First-principles data

hydroxylated α-cristobalite SiO₂(101) (single silanols, 4.9 OH/nm²), band of the O-H stretch of weakly hydrogen-bonded OH bonded to Si (the higher in wavenumber of 2 such; 2 modes per cell) at the reacting site before the step O-H* + Ir(EtCp)(cod) → O-Ir(cod)* + EtCpH (cod = 1,5-cyclooctadiene), supercell cross-section 1.6 nm² | r²SCAN+rVV10 (remark: such values missed their lab check in r2SCAN+rVV10) | intensity-weighted mean harmonic frequency: 3773 1/cm | harmonic frequency of the deuterated isotopologue (D replacing H): 2747 1/cm
hydroxylated (001) face of monoclinic-phase ZrO₂ with bridge-bonded OH at an areal density of 7.5 nm⁻², band of the O-H stretch of hydrogen-bonded OH bonded to two Zr (3 modes per cell) at the reacting site before the step O-H* + MoO2Cl2 → O-MoO2Cl* + HCl, supercell cross-section 1.1 nm² | r²SCAN+rVV10 (remark: such values missed their lab check in r2SCAN+rVV10) | intensity-weighted mean harmonic frequency: 3541 1/cm | harmonic frequency of the deuterated isotopologue (D replacing H): 2577 1/cm
NH₂/NH-terminated β-Si₃N₄(0001) (6.0 NH₂ nm⁻², 6.0 NH nm⁻²), band of the antisymmetric N-H stretch of NH2 bonded to Hf (one mode per cell) at the reacting site before the step N-HfCl2(NH2)* + NH3 → N-HfCl(NH2)2* + HCl (earlier: HfCl4 binds at N-H and loses Cl as HCl, then NH3 replaces the grafted group's Cl with NH2, releasing HCl), supercell cross-section 1.5 nm² | rev-vdW-DF2 (remark: such values missed their lab check in r2SCAN+rVV10) | harmonic vibrational frequency: 3420 1/cm
bixbyite scandia, missing Sc atom complexed with substitutional N on the O site (v_{Sc}–N_{O}), charge +1, C1 symmetry, local vibrational mode: the highest of 2 | RPBE at r²SCAN's lattice (remark: its lab check passed, but had no case like this) | harmonic frequency: 1026 1/cm
a-InGaZnO₄ (6.9 OH/nm²), band of the O-H stretch of hydrogen-bonded OH bonded to Sn (one mode per cell) at the reacting site after the step O-SnMe3* + H2O → O-SnMe2(OH)* + CH4 (earlier: SnMe4 binds at O-H and loses Me as CH4), supercell cross-section 1.2 nm² | rev-vdW-DF2 (remark: such values missed their lab check in r2SCAN+rVV10; one small patch, and a learned potential made the glass; the product may have lower forms) | harmonic vibrational frequency: 3242 1/cm
hexagonal lanthana [P3̄m1], substitutional N on the O site complexed with substitutional N on the O site (N_{O}–N_{O}), charge +2, at a 6-fold site of O and a 4-fold site of O, Cs symmetry, local vibrational mode: the only one, mainly a stretch of N-N | RPBE at r²SCAN's lattice (remark: its lab check passed, but had no case like this) | harmonic frequency: 1448 1/cm
clean Ru(0001), band of the rock of CH3 bonded to Ru and Si (the 2nd highest in wavenumber of 3 such; one mode per cell) at the reacting site after the step SiHMe3 → SiMe3* + H*, supercell cross-section 1.0 nm² | GGA-PBEsol (remark: such values missed their lab check in r2SCAN+rVV10; the product may have lower forms) | harmonic vibrational frequency: 728 1/cm
4H-SiC(0001), with one OH on each top Si atom, band of the O-H stretch of hydrogen-bonded OH bonded to Si (11 modes per cell) at the reacting site before the step O-H* + HfCl4 → O-HfCl3* + HCl, 1.0 nm² cell | rev-vdW-DF2 (remark: an idealized termination) | intensity-weighted mean harmonic frequency: 3490 1/cm
NH₂/H-terminated AlN(101̄0) (one NH₂ on each surface Al, one H on each surface N), band of the rock of NH2 bonded to Al (the lower in wavenumber of 2 such; 2 modes per cell) at the reacting site after the step N-H* + HfCl4 → N-HfCl3* + HCl, supercell cross-section 0.9 nm² | r²SCAN+rVV10 (remark: noisy force constants; the product may have lower forms; less sure, as it couples to atoms that were held) | intensity-weighted mean harmonic frequency: 682 1/cm
OH/H-terminated Si(100)-(2×1) (one of each per dimer, all OH on the same side of the dimer row), loss peak (mostly the O-H stretch of OH bonded to Si) in the infrared difference spectrum (after less before, reacting groups only, field normal to the surface, 20 cm-1 line width) of the step O-H* + O-MoO2Cl* → (O)2MoO2* + HCl (earlier: MoO2Cl2 binds at O-H and loses Cl as HCl), supercell cross-section 1.2 nm² | r²SCAN+rVV10 (remark: the product may have lower forms) | harmonic vibrational frequency: 3782 1/cm
cubic yttria, substitutional F on the O site complexed with substitutional Al on the Y site (F_{O}–Al_{Y}), charge -1, C1 symmetry, local vibrational mode: the 2nd highest of 2 | PBEsol at r²SCAN's lattice (remark: its lab check passed, but had no case like this; the structure may be metastable in r2SCAN; may lie within the host's longitudinal optical band) | harmonic frequency: 619 1/cm
hydroxylated monoclinic HfO2(-111), with 2.3 terminal OH and 2.3 bridging OH per nm², band of the rock of CH3 bonded to C (mixed with the twist of CH2 bonded to C and S; rock of CH2 bonded to C and S; one mode per cell) at the reacting site after the step OH* + EtSH → SEt* + H2O, 1.3 nm² cell | rev-vdW-DF2 (remark: such values missed their lab check in r2SCAN+rVV10; the product may have lower forms) | harmonic vibrational frequency: 1006 1/cm
alpha-aluminum oxide [R3̄c], missing O atom complexed with substitutional C on the O site (v_{O}–C_{O}), charge -1, C1 symmetry, local vibrational mode: the 2nd highest of 2 | RPBE at r²SCAN's lattice (remark: its lab check passed, but had no case like this; may lie within the host's longitudinal optical band) | harmonic frequency: 904 1/cm
adsorbate-free Ge(001)-(2x1), band of the twist of SiH2 bonded to C and Ge (mixed with the rock of CH3 bonded to Si; one mode per cell) at the reacting site after the step SiH3CH3(g) → SiH2CH3* + H* (at the two atoms of one dimer (bare Ge and bare Ge)), supercell cross-section 2.6 nm² | GGA-PBEsol (remark: the product may have lower forms) | harmonic vibrational frequency: 568 1/cm
HZO [Pc], substitutional Sr on the Hf site complexed with substitutional N on the O site (Sr_{Hf}–N_{O}), polar orthorhombic phase, Hf and Zr in alternate (001) planes, charge +2, at a 3-fold site of O, C1 symmetry, local vibrational mode: the highest of 2 | RPBE at r²SCAN's lattice (remark: its lab check passed, but had no case like this) | harmonic frequency: 1096 1/cm
GaN(0001) covered by 3/4 ML OH + 1/4 ML H₂O at Ga atop sites, band of the O-H stretch of weakly hydrogen-bonded OH bonded to Ga (the higher in wavenumber of 2 such; one mode per cell), supercell cross-section 1.0 nm² | GGA-PBEsol (remark: the slab has an unscreened polarization field; another conformer than in r2SCAN+rVV10) | harmonic vibrational frequency: 3660 1/cm